Computed values

| Formula | Symmetry | Case | Theory | Remark | Result |
|---|---|---|---|---|---|
| trigonal C4NbSi2Ta | P3m1 | - | DFT-r2SCAN | doubtful: the average over energy may be far from the value at the Fermi level itself, and can even change the other way | density of states N(E) averaged over approximately EF ± 0.2 eV 0.280 states/eV per atom |
| fluorite-type In2Pt | - | +1.5% [110]/[001] shear strain | DFT-PBEsol | - | density of states N(E) averaged over approximately EF ± 0.2 eV 0.378 states/eV per atom; average Fermi velocity 11.38 10⁵ m/s; strain energy 0.511 meV/atom; shearing stress 0.465 GPa |
| orthorhombic intermetallic BaSrPdAg | Amm2 | under biaxial strain of +1% in the (001) plane | DFT-HSE06 | - | density of states N(E) averaged over approximately EF ± 0.2 eV 0.452 states/eV per atom; average Fermi velocity 5.476 10⁵ m/s; strain energy 0.965 meV/atom; mean in-plane stress (negative in compression) 0.471 GPa |
| trigonal HfS3TeZr | P3m1 | - | optB88-vdW | - | density of states N(E) averaged over approximately EF ± 0.2 eV 0.214 states/eV per atom; G_Hill 23.64 GPa; isotropic Young's modulus in the Voigt–Reuss–Hill (VRH) scheme 58.58 GPa; elastic stiffness c11 118.6 GPa; elastic stiffness c12 26.06 GPa; elastic stiffness c13 12.22 GPa |
| Nb2MoAu | Fm-3m | - | DFT-PBEsol | - | density of states N(E) averaged over approximately EF ± 0.2 eV 0.976 states/eV per atom; average Fermi velocity 3.343 10⁵ m/s |
| orthorhombic C2HfN2Ti3 | Cmmm | same cell size and shape as Ti3NbC2N2 | HISS | - | density of states N(E) averaged over approximately EF ± 0.2 eV 0.243 states/eV per atom |
| trigonal C2N3Ta2Ti3 | P3m1 | same cell size and shape as Ta2Mo3C2N3 | DFT-r2SCAN | - | density of states N(E) averaged over approximately EF ± 0.2 eV 0.469 states/eV per atom; spin polarization near EF 48.24 %; largest atomic spin magnetic moment 0.568 μ_B |
| orthorhombic intermetallic Au6CdAg | Cmmm | - | DFT-HSE06 | - | density of states N(E) averaged over approximately EF ± 0.2 eV 0.236 states/eV per atom |
| rhombohedral Cr3N2 (chromium nitride) | R-3m | -0.8% axial strain in the [1-100] direction | r²SCAN+rVV10 | - | density of states N(E) averaged over approximately EF ± 0.2 eV 0.689 states/eV per atom; strain energy 0.876 meV/atom; longitudinal stress in uniaxial tension (+) or compression (−) -4.169 GPa |
| SrPdAg4 | P-6m2 | on the lattice of SrPdCu4 | optB86b-vdW | - | density of states N(E) averaged over approximately EF ± 0.2 eV 0.231 states/eV per atom |
| trigonal Hf2SSe2Te | P3m1 | - | DFT (LDA) | - | density of states N(E) averaged over approximately EF ± 0.2 eV 0.232 states/eV per atom |
| tetragonal ZnFeSb (zinc iron antimonide) | P4/nmm | same cell size and shape as CuFeSb | DFT-r2SCAN | - | density of states N(E) averaged over approximately EF ± 0.2 eV 0.373 states/eV per atom; spin polarization near EF -18.88 %; largest atomic spin magnetic moment 2.786 μ_B |
| TiCoCuAl | Pmmm | - | DFT (LDA) | - | density of states N(E) averaged over approximately EF ± 0.2 eV 0.776 states/eV per atom; average Fermi velocity 3.342 10⁵ m/s |
| tetragonal LaC2 (lanthanum carbide) | I4/mmm | same cell size and shape as EuC2 | LDA+U | - | density of states N(E) averaged over approximately EF ± 0.2 eV 0.307 states/eV per atom; average Fermi velocity 7.791 10⁵ m/s |
| CuAlSn2O6 | R3 | at 16 GPa | BLYP | - | density of states N(E) averaged over approximately EF ± 0.2 eV 0.729 states/eV per atom |
| ZnPbBi2 | I-42d | - | v2-sregTM | - | density of states N(E) averaged over approximately EF ± 0.2 eV 0.194 states/eV per atom |
| CoSiN2 | P63/mmc | on the lattice of CoCN2 | DFT-r2SCAN | - | density of states N(E) averaged over approximately EF ± 0.2 eV 0.591 states/eV per atom |
| HfGeP | P4/nmm | - | DFT-HSE06 | - | density of states N(E) averaged over approximately EF ± 0.2 eV 0.285 states/eV per atom |
| delta-AuSn | P63/mmc | (0001) biaxial strain, ε∥ = +2.4%, ε⊥ = 0 | TASK | - | density of states N(E) averaged over approximately EF ± 0.2 eV 0.299 states/eV per atom; average Fermi velocity 12.89 10⁵ m/s |
| cubic intermetallic ScAgCd2 | Fm-3m | - | HSE03 | - | density of states N(E) averaged over approximately EF ± 0.2 eV 0.408 states/eV per atom; average Fermi velocity 6.407 10⁵ m/s; G_Hill 24.68 GPa; isotropic Young's modulus in the Voigt–Reuss–Hill (VRH) scheme 66.48 GPa; elastic stiffness c11 80.27 GPa; elastic stiffness c12 68.22 GPa |
| PdInNiSn2 | P3m1 | - | optB86b-vdW | - | density of states N(E) averaged over approximately EF ± 0.2 eV 0.525 states/eV per atom |
| Fe7Ga | I4/mmm | +1.5% biaxial strain in the (110) plane | AM05 | - | density of states N(E) averaged over approximately EF ± 0.2 eV 0.724 states/eV per atom; spin polarization near EF -28.39 %; largest atomic spin magnetic moment 2.431 μ_B |
| TiTa4 | R-3m | - | DFT-PBEsol | - | density of states N(E) averaged over approximately EF ± 0.2 eV 1.523 states/eV per atom |
| tetragonal KBiNb2O6 (potassium bismuth niobium oxide) | P4mm | - | DFT (LDA) | - | density of states N(E) averaged over approximately EF ± 0.2 eV 0.365 states/eV per atom |
| orthorhombic intermetallic MgCuPdAu | Pmmm | same cell size and shape as MgPtPdAu | rMS-RPBEl | - | density of states N(E) averaged over approximately EF ± 0.2 eV 0.239 states/eV per atom; average Fermi velocity 8.150 10⁵ m/s |
| rhombohedral intermetallic In3Ga2Bi5 | R3m | - | r²SCAN+SOC | - | density of states N(E) averaged over approximately EF ± 0.2 eV 0.109 states/eV per atom |
| HfAuZn2 | Fm-3m | - | DFT-PBEsol | - | density of states N(E) averaged over approximately EF ± 0.2 eV 0.546 states/eV per atom; average Fermi velocity 4.395 10⁵ m/s; Drude plasma energy ħω_p averaged over directions 4.744 eV; orientation-averaged ρλ product 11.25 10⁻¹⁶ Ω m² |
| MgYAu2Ga2 | P-3m1 | - | rev-vdW-DF2 | - | density of states N(E) averaged over approximately EF ± 0.2 eV 0.463 states/eV per atom |
| hexagonal Sc3AlC (scandium aluminum carbide) | P63/mmc | - | r²SCAN+rVV10 | - | density of states N(E) averaged over approximately EF ± 0.2 eV 0.288 states/eV per atom |
| hexagonal intermetallic MnNi5 | P-6m2 | - | DFT (LDA) | - | density of states N(E) averaged over approximately EF ± 0.2 eV 1.786 states/eV per atom; spin polarization near EF -42.40 %; largest atomic spin magnetic moment 0.578 μ_B |
| orthorhombic AsBi3Nb3Ta | Pmm2 | -2.4% axial strain in the [010] direction | DFT-r2SCAN | - | density of states N(E) averaged over approximately EF ± 0.2 eV 0.261 states/eV per atom; strain energy 4.341 meV/atom; longitudinal stress in uniaxial tension (+) or compression (−) -2.620 GPa |
| tetragonal F2Mg2Te | I4/mmm | - | DFT (LDA) | - | density of states N(E) averaged over approximately EF ± 0.2 eV 0.124 states/eV per atom |